{"formula": "Sr2MgIrO6", "sg": "I4/m", "xc": "DFT (r2SCAN)", "electric field gradient V_zz at Ir [×10²¹ V/m²]": 1.31, "EFG asymmetry parameter η at the Ir site": 0.00, "magnitude of e²qQ/h at the Ir site [MHz]": 25.8, "highest Ir NQR frequency [MHz]": 12.9}
{"formula": "BaSr4Au2", "sg": "P21/m, No. 11", "xc": "DFT (r2SCAN)", "D(E_F) [per eV per atom]": 0.69, "Sommerfeld constant without mass enhancement [mJ/(mol K²)]": 11.41}
{"formula": "Ti6MnIn2", "sg": "P-62m, No. 189", "xc": "DFT (r2SCAN)", "energy above the ground-state hull [meV per atom]": 55}
{"formula": "La8CoPd2", "sg": "C2/m, No. 12", "xc": "DFT (r2SCAN)", "electric field gradient V_zz at Co [×10²¹ V/m²]": -8.47, "EFG asymmetry parameter η at the Co site": 0.48, "magnitude of e²qQ/h at the Co site [MHz]": 86.0, "highest Co NQR frequency [MHz]": 18.0, "electric field gradient V_zz at Pd [×10²¹ V/m²]": 9.60, "EFG asymmetry parameter η at the Pd site": 0.33}
{"formula": "I41/amd TiO2(101) on Fm-3m PbSe(110)", "xc": "r²SCAN+rVV10 with HSE06 band edges", "remark": "this method missed its lab check", "barrier height for electrons going from PbSe to TiO2 [eV]": 0.00}
{"formula": "LaTi0.125Ga0.875O3", "sg": "Pnma", "case": "random alloy", "xc": "r²SCAN+U", "net spin magnetization [μB/atom]": 0.00}
{"formula": "alpha-PbO2", "xc": "HSE06 + spin-orbit coupling", "intrinsic carrier concentration at 300 K [per cm³]": 1e+17, "intrinsic carrier concentration at 600 K [per cm³]": 3.3e+18, "intrinsic carrier concentration at 900 K [per cm³]": 1.4e+19}
{"formula": "Cu2Al2Te3S", "sg": "C2, No. 5", "xc": "r²SCAN+rVV10", "root-mean-square displacement of Cu along one axis at 298 K [Å]": 0.125, "root-mean-square displacement of Al along one axis at 298 K [Å]": 0.101, "root-mean-square displacement of Te along one axis at 298 K [Å]": 0.097, "root-mean-square displacement of S along one axis at 298 K [Å]": 0.097}
{"formula": "ordered Hf0.5Zr0.5O2", "sg": "P-1, No. 2", "case": "Zr self-interstitial (Zr_{i}), at the allowed chemical potentials that minimize its formation energy", "xc": "r²SCAN with HSE06 band edges", "remark": "further charges may be stable", "formation energy in the +1 charge state with the Fermi level at the valence band maximum [eV]": 0.29}
{"formula": "Zr3RuIr2Ga3", "sg": "P-62m, No. 189", "xc": "DFT (r2SCAN)", "electric field gradient V_zz at Ir [×10²¹ V/m²]": 36.8, "EFG asymmetry parameter η at the Ir site": 0.00, "magnitude of e²qQ/h at the Ir site [MHz]": 727, "highest Ir NQR frequency [MHz]": 363}
{"formula": "HgZn2Se3", "sg": "Cc, No. 9", "xc": "r²SCAN+rVV10 and r²SCAN", "effective mass of the hole polaron [m₀]": 0.73}
{"formula": "amorphous LaNbO4 on Si", "xc": "DFT (r2SCAN)", "remark": "a learned potential made the glass; this method failed its lab check", "ρ (insulator) [g/cm^3]": 5.164, "insulator's high-frequency relative permittivity ε_∞": 4.076}